- Hf4AlC2Te(11-20) slab [P-6m2], d_slab = 5.0 Å: r2SCAN electron work function 3.8 eV
- La8CuSn2(0 1 0) slab [P-1], d_slab = 6.4 Å: PBEsol electron work function 3.2 eV
- Zr2Co2Sn(1 0 0) slab [Cmmm], d_slab = 5.8 Å: v2-sregTM electron work function 4.1 eV
- EuAu2Ge2(1 0 0) slab [I4/mmm], d_slab = 4.4 Å: HISS electron work function 4.3 eV
- Y3Ag8(0 0 1) slab [C2/m], d_slab = 10.9 Å: HSE06 electron work function 3.9 eV
- Fe5PtPdNi3(0 1 0) slab [Amm2], d_slab = 5.4 Å: r2SCAN electron work function 4.7 eV
- Ta2AuAl(1 0 0) slab [I4/mmm], d_slab = 5.8 Å: r²SCAN+SOC electron work function 4.2 eV
- Sr3Ni3Ga4 [R3m], (11-20) surface, 20.5 Å film: HSE06 electron work function 2.9 eV
- Sc6Si2C [Fm-3m], (111) surface, 10.0 Å film: r2SCAN electron work function 3.7 eV
- SrMgPd, (100)-cut slab, ~8 Å thick: r2SCAN electron work function 3.6 eV
- YNi4ZnSn2 [R-3m], (11-20) surface, 4.2 Å film: HISS electron work function 4.3 eV
- rock-salt americium phosphide(0 0 1) slab, d_slab = 8.4 Å: MS-B86bl electron work function 3.4 eV
- Fe8Al2Si(1 0 0) slab [C2/m], d_slab = 15.0 Å: N12 electron work function 3.9 eV
- Ti3Zn2O(0 0 1) slab [P4132], d_slab = 6.7 Å: r2SCAN electron work function 3.7 eV
- CBiO3, neutral point defect V_C in a sheet, 40-atom simulation cell: LDA (remark: doubtful) electron work function 5.2 eV
- Y3Sc7, (100)-cut slab, thickness ≈ 8 Å, indexed as {110} in the underlying cubic cell, Hf substituted for the outermost Sc: PBEsol electron work function 3.2 eV